Computed values

1. TaNbW₂Mo₂ (space group #38): SevenNet-l3i5 (machine-learned potential) Voigt–Reuss–Hill shear modulus 57.18 GPa, E_VRH 159.6 GPa